DFT results

## BiMoO4 in P21/c, temperature: 300
Boltzmann equation in r2SCAN results
remark: without scattering by spins
κl,avg (300 K, phonon BTE, r2SCAN): 2.71 W/m·K
lowest directional κL at room temperature (r2SCAN): 2.05 W/m·K
lattice thermal conductivity anisotropy κ_max/κ_min at room temperature (r2SCAN): 1.57

## Cs2Zn3SnP4 in C222, temperature: 300
Boltzmann equation in r2SCAN+rVV10 results
κl,avg (300 K, phonon BTE, r2SCAN): 2.01 W/m·K
lowest directional κL at room temperature (r2SCAN+vdW): 1.42 W/m·K
κ_lat anisotropy (most conductive over least conductive direction) at room temperature in r2SCAN with a dispersion correction: 1.66
r2SCAN+vdW average phonon linewidth-to-frequency ratio at room temperature: 3.5 %
relative coherence contribution to the lattice thermal conductivity at room temperature (BTE, r2SCAN): 8.00 %

## Mg2CdZnS4 in Pmn2_1, temperature: 300
Boltzmann equation in r2SCAN+rVV10 results
κl,avg (300 K, phonon BTE, r2SCAN): 7.74 W/m·K
300 K lattice thermal conductivity (LTC) in the lowest-κ direction from r2SCAN Boltzmann transport calculations: 6.10 W/m·K
ratio of κL in the most conductive direction to that in the least conductive at room temperature (Boltzmann transport, r²SCAN): 1.53
r2SCAN+vdW average phonon linewidth-to-frequency ratio at room temperature: 1.3 %

## Al2GeTe in I-42d
Boltzmann equation in r2SCAN results
κl,avg (300 K, phonon BTE, r2SCAN): 22.35 W/m·K
300 K lattice thermal conductivity (LTC) in the lowest-κ direction from r2SCAN Boltzmann transport calculations: 21.46 W/m·K
ratio of κL in the most conductive direction to that in the least conductive at room temperature (Boltzmann transport, r²SCAN): 1.06
mean relative phonon linewidth at room temperature (BTE, r2SCAN): 0.72 %
relative coherence contribution to the lattice thermal conductivity at room temperature (BTE, r2SCAN): 0.68 %